{"compound": "InBN2", "space_group": "#187", "system": "in the unit cell of GaBN2", "method": "r2SCAN+rVV10", "average nearest-neighbor distance ⟨dNN⟩ [angstrom]": 1.689, "mean In-site bond distance (CN = 3) [angstrom]": 1.689}
{"compound": "Sn2SiGe7C10", "space_group": "#5", "system": "under +2.25% shear between [100] and [001]", "method": "PBE", "average nearest-neighbor distance ⟨dNN⟩ [angstrom]": 1.998, "shortest Ge–neighbor distance in the first coordination shell [angstrom]": 1.992, "maximum first-shell bond length around germanium [angstrom]": 2.037}
{"compound": "In2GaAlP4", "space_group": "#115", "system": "(001)-plane biaxial strain: +1%, cell clamped out of plane", "method": "r2SCAN", "average nearest-neighbor distance ⟨dNN⟩ [angstrom]": 2.441, "shortest P–neighbor distance in the first coordination shell [angstrom]": 2.402, "maximum first-shell bond length around phosphorus [angstrom]": 2.551}
{"compound": "Re2S3Se", "system": "two-dimensional crystal", "method": "PBEsol", "average nearest-neighbor distance ⟨dNN⟩ [angstrom]": 2.400, "geometric thickness (center to center of the outermost atoms) [angstrom]": 3.407, "a [angstrom]": 3.027, "b [angstrom]": 5.693, "mean Re-site bond distance (CN = 6) [angstrom]": 2.431}
{"compound": "InAuSb2", "space_group": "P-4m2", "system": "on the lattice of InGaSb2", "method": "PBEsol", "average nearest-neighbor distance ⟨dNN⟩ [angstrom]": 2.697, "mean Au-site bond distance (CN = 4) [angstrom]": 2.654}
{"compound": "HfWO4", "space_group": "#119", "system": "in the unit cell of HfTiO4", "method": "LDA", "average nearest-neighbor distance ⟨dNN⟩ [angstrom]": 1.956, "mean W-site bond distance (CN = 6) [angstrom]": 1.976}
{"compound": "In3GaSe3S", "space_group": "#156", "system": "(0001)-plane biaxial strain: +3%, cell clamped out of plane", "method": "PBE+D3(BJ)", "average nearest-neighbor distance ⟨dNN⟩ [angstrom]": 2.615, "shortest S–neighbor distance in the first coordination shell [angstrom]": 2.571, "maximum first-shell bond length around sulfur [angstrom]": 2.571}
{"compound": "PbSnCTe", "space_group": "#160", "system": "+3% uniaxial deformation along [11-20], cell otherwise fixed", "method": "rev-vdW-DF2", "average nearest-neighbor distance ⟨dNN⟩ [angstrom]": 2.409, "shortest Pb–neighbor distance in the first coordination shell [angstrom]": 2.414, "maximum first-shell bond length around lead [angstrom]": 2.414}
{"compound": "AlB2-type HoB2", "system": "(0001)-plane biaxial strain: +2%, cell clamped out of plane", "method": "PBE", "average nearest-neighbor distance ⟨dNN⟩ [angstrom]": 2.188, "shortest B–neighbor distance in the first coordination shell [angstrom]": 1.922, "maximum first-shell bond length around boron [angstrom]": 1.922}
{"compound": "CuScCl4", "space_group": "#10", "system": "in the unit cell of CuInCl4", "method": "PBE+D3(BJ)", "average nearest-neighbor distance ⟨dNN⟩ [angstrom]": 2.495, "mean Sc-site bond distance (CN = 6) [angstrom]": 2.511}
{"compound": "Ga2OTeI2", "space_group": "#25", "system": "in the unit cell of Cr2OTeI2", "method": "r2SCAN+rVV10", "average nearest-neighbor distance ⟨dNN⟩ [angstrom]": 2.537, "average distance from the Ga site to its first coordination shell [angstrom]": 2.486}
{"compound": "YCu4Al8", "space_group": "#139", "system": "(001)-plane biaxial strain: +3%, cell clamped out of plane", "method": "PBEsol", "average nearest-neighbor distance ⟨dNN⟩ [angstrom]": 2.663, "shortest Y–neighbor distance in the first coordination shell [angstrom]": 3.130, "maximum first-shell bond length around yttrium [angstrom]": 3.425}
{"compound": "InGa2BP4", "space_group": "#156", "system": "in the unit cell of InGa2BAs4", "method": "PBE", "average nearest-neighbor distance ⟨dNN⟩ [angstrom]": 2.356, "average distance from the P site to its first coordination shell [angstrom]": 2.453}
{"compound": "Cd6S3SeTe2", "space_group": "#156", "system": "+1.5% uniaxial deformation along [11-20], cell otherwise fixed", "method": "PBEsol", "average nearest-neighbor distance ⟨dNN⟩ [angstrom]": 2.617, "shortest Se–neighbor distance in the first coordination shell [angstrom]": 2.634, "maximum first-shell bond length around selenium [angstrom]": 2.654}
{"compound": "eta2-AlCu", "space_group": "#12", "system": "+2.4% uniaxial deformation along [001], cell otherwise fixed", "method": "LDA", "average nearest-neighbor distance ⟨dNN⟩ [angstrom]": 2.438, "shortest Cu–neighbor distance in the first coordination shell [angstrom]": 2.358, "maximum first-shell bond length around copper [angstrom]": 2.785}
{"compound": "Sr5Si3", "space_group": "I4/mcm", "system": "+1.5% biaxial strain in the (001) plane, other dimensions held", "method": "PBEsol", "average nearest-neighbor distance ⟨dNN⟩ [angstrom]": 3.084, "shortest Si–neighbor distance in the first coordination shell [angstrom]": 2.459, "maximum first-shell bond length around silicon [angstrom]": 3.426}
{"compound": "EuMnCoAs2", "space_group": "#119", "system": "+2.4% uniaxial deformation along [110], cell otherwise fixed", "method": "PBEsol", "average nearest-neighbor distance ⟨dNN⟩ [angstrom]": 2.474, "shortest Eu–neighbor distance in the first coordination shell [angstrom]": 3.139, "maximum first-shell bond length around europium [angstrom]": 3.299}
{"compound": "WMoS3Se", "space_group": "#8", "system": "(100)-plane biaxial strain: +3%, cell clamped out of plane", "method": "PBE+D3(BJ)", "average nearest-neighbor distance ⟨dNN⟩ [angstrom]": 2.444, "shortest W–neighbor distance in the first coordination shell [angstrom]": 2.414, "maximum first-shell bond length around tungsten [angstrom]": 2.546}
{"compound": "TiMoN2", "space_group": "#174", "system": "(0001)-plane biaxial strain: +1.6%, cell clamped out of plane", "method": "r2SCAN", "average nearest-neighbor distance ⟨dNN⟩ [angstrom]": 2.030, "shortest Ti–neighbor distance in the first coordination shell [angstrom]": 1.974, "maximum first-shell bond length around titanium [angstrom]": 2.150}
{"compound": "Ge3SiO8", "space_group": "#3", "system": "under +4.5% shear between [001] and [010]", "method": "PBE", "average nearest-neighbor distance ⟨dNN⟩ [angstrom]": 1.838, "shortest O–neighbor distance in the first coordination shell [angstrom]": 1.777, "maximum first-shell bond length around oxygen [angstrom]": 2.030}
{"compound": "Cr3S4", "system": "two-dimensional crystal, in the unit cell of Cr3Se4", "method": "PBEsol", "average nearest-neighbor distance ⟨dNN⟩ [angstrom]": 2.401, "geometric thickness (center to center of the outermost atoms) [angstrom]": 8.052, "average distance from the S site to its first coordination shell [angstrom]": 2.475}
{"compound": "Zn4AlVO8", "space_group": "#10", "system": "+2.4% uniaxial deformation along [001], cell otherwise fixed", "method": "PBE", "average nearest-neighbor distance ⟨dNN⟩ [angstrom]": 1.917, "shortest Al–neighbor distance in the first coordination shell [angstrom]": 1.946, "maximum first-shell bond length around aluminum [angstrom]": 1.966}
{"compound": "Cd2ZnSeTe2", "space_group": "#156", "system": "(0001)-plane biaxial strain: +1.5%, cell clamped out of plane", "method": "PBEsol", "average nearest-neighbor distance ⟨dNN⟩ [angstrom]": 2.662, "shortest Zn–neighbor distance in the first coordination shell [angstrom]": 2.642, "maximum first-shell bond length around zinc [angstrom]": 2.697}
{"compound": "TaNbAs2O10", "space_group": "#6", "system": "in the unit cell of TaNbV2O10", "method": "r2SCAN", "average nearest-neighbor distance ⟨dNN⟩ [angstrom]": 1.853}